compound	system	theory	remark	result
second transition state in the aqueous cleavage of the Si-B bond of SiH2(OH)-BH3⁻ (a cluster model of boron-doped silicon) by OH⁻ with N(CH3)4⁺	3 further explicit waters, etchant at 1 mol/L, its parts already together, direct path with no adduct; at this point: Si-O forms, Si-B breaks and 2 H transfers	B3LYP-D4/C-PCM	-	Si(central)–B(leaving) bond length 2.667 angstrom; imag. freq. (abs. value) 86 cm^-1; Si-O distance (forming bond) 2.524 angstrom; ∠(incoming group···central atom–leaving group) 152 °
the second transition state in the aqueous cleavage of the Si-B bond of Si(OH)3-BH3⁻ (a cluster model of boron-doped silicon) by F⁻	3 further explicit waters, etchant at 1 mol/L, dissociative path; at this point: 3 H transfers	B3LYP-D4/C-PCM	continuum solvation is poor at so high a charge	Si(central)–B(leaving) bond length 2.493 angstrom; imag. freq. (abs. value) 926 cm^-1